Simulation summary

hydroxylated (111) surface of bixbyite-type In2O3, bearing 3.4 bridging OH groups per square nanometre, reaction O-ZnCl* + H2O → O-Zn(OH)* + HCl (co-reactant's ligand exchange; following O-H* + ZnCl2 → O-ZnCl* + HCl; the grafted Zn is bonded to one O and one OH of the surface), 1.78 nm² cell / RPBE//r²SCAN+rVV10 (remark: r2SCAN+rVV10 missed its lab check on barriers; a lower path may exist; no saddle was found) / activation barrier (from the adsorbed state): 1.71 eV